First-principles data

r2SCAN meta-GGA run on Ir2Co3Ag [P3m1], (11-20) surface, 8.0 Å film finished: electron work function = 4.47 eV
r2SCAN meta-GGA run on MgPdF4, film with its surfaces parallel to the (010) planes, about 13 Å thick ({110} on the underlying tetragonal axes), with H for the outermost F finished: electron work function = 6.06 eV
rVV10 run on PdV2S2Se4 [C2/m], ultrathin sheet, 1 layer finished: electron work function = 5.45 eV
r2SCAN meta-GGA run on LaAu, film with its surfaces parallel to the (001) planes, about 9 Å thick, with Ag for the outermost Au finished: electron work function = 2.84 eV
r²SCAN+rVV10 run on Pt2Ni(001) surface [I4_1/amd], 17.1 Å film finished: electron work function = 5.50 eV
DFT-LDA run on Ti2FeIn, film with its surfaces parallel to the (110) planes, about 8 Å thick (on the ordered crystal's own axes), with Ga for the outermost In finished: electron work function = 4.47 eV
r2SCAN meta-GGA run on MnP-type PtGe [Pnma], (110) surface, 6.2 Å film finished: electron work function = 4.80 eV
DFT (PBEsol) run on Li4CuNCl2(100) surface [Immm], 9.0 Å film finished: electron work function = 3.27 eV
MS0 run on Au3Ag(11-20) surface [P-6m2], 8.6 Å film finished: electron work function = 4.78 eV
HSE06 hybrid DFT run on W2Mo(001) surface [I4/mmm], 9.4 Å film finished: electron work function = 4.04 eV
r2SCAN meta-GGA run on ScAuSn(10-10) surface [P6_3mc], 11.8 Å film finished: electron work function = 4.60 eV
DFT (PBEsol) run on Sr5Mg4Zn(101) surface [P4/mmm], 8.0 Å film finished: electron work function = 2.92 eV
r²SCAN+SOC run on CaPt2(10-10) surface [P6_3/mmc], 4.6 Å film finished: electron work function = 3.28 eV
TM run on Zr2GaN [R3m], (11-20) surface, 9.7 Å film finished: electron work function = 3.09 eV
r2SCAN meta-GGA run on Fe2Co2Ni(100) surface [I4mm], 6.1 Å film finished: electron work function = 4.25 eV
HISS run on CaAg2In, film with its surfaces parallel to the (10-10) planes, about 8 Å thick (on the ordered crystal's own axes), with Cd for the outermost Ag finished: electron work function = 3.32 eV
DFT (PBEsol) run on Au4In2SnSb(100) surface [I4/mmm], 5.6 Å film finished: electron work function = 4.49 eV
r2SCAN meta-GGA run on Hf2PdNi3Al2(11-20) surface [P3m1], 10.2 Å film finished: electron work function = 4.44 eV
HSE06 hybrid DFT run on Ti2Pt2In [P4/mbm], (100) surface, 3.7 Å film finished: electron work function = 4.14 eV
HSE06+D3(BJ) run on AlB7N4P4 [Cm], ultrathin sheet, 2 layers (remark: doubtful: the k-mesh, or the interpolation on it, may be too coarse) finished: electron work function = 4.96 eV
r2SCAN meta-GGA run on VSnSSe3 [Pm], sheet, 2 layers (remark: doubtful) finished: electron work function = 5.83 eV
r2SCAN meta-GGA run on LuCo2Ge2 [I4/mmm], (100) surface, 7.7 Å film finished: electron work function = 4.35 eV
HSE06 hybrid DFT run on Mg2Au3Bi(101) surface [P4/mmm], 9.5 Å film finished: electron work function = 3.90 eV
HISS run on Ca2PdCuAl4 [Amm2], (010) surface, 10.4 Å film finished: electron work function = 3.76 eV
r2SCAN meta-GGA run on MgIn6Sn2(10-11) surface [P-3m1], 8.2 Å film finished: electron work function = 4.00 eV
DFT (PBEsol) run on Y2Pt6Al, film with its surfaces parallel to the (001) planes, about 12 Å thick (on the ordered crystal's own axes), with Au for the outermost Pt finished: electron work function = 4.71 eV
HSEsol+SOC run on Sn2HgBi2 [P4/mbm], (100) surface, 4.3 Å film finished: electron work function = 3.82 eV
MVS run on tetragonal Cr2B(101) surface, 6.5 Å film finished: electron work function = 4.26 eV; vs experiment: Cr2B (phase not stated): work function = 2.58 eV (298 K)
r2SCAN meta-GGA run on HfTiMoCu(110) surface [P4mm], 6.9 Å film finished: electron work function = 4.34 eV
MS-B86bl run on LuScO2(11-20) surface [R-3m], 8.6 Å film finished: electron work function = 2.41 eV
HSE06 hybrid DFT run on TaH2, film with its surfaces parallel to the (111) planes, about 10 Å thick, with O for the outermost H finished: electron work function = 4.93 eV
DFT-LDA run on MgMnGe, film with its surfaces parallel to the (100) planes, about 8 Å thick finished: electron work function = 4.45 eV